Simulation summary

pristine monoclinic HfO2(-111), ligand transfer O* + MoF6 → O-MoF5* + F*, which hands F to a top Hf atom (originally bonded to 6 O), in-plane supercell area: 1.31 nm2 by r2SCAN+rVV10 (remark: not checked against measurements; a halogen has also taken the site of a surface O) -> reaction energy from the separated reactants to the product, at the best site found -3.80 eV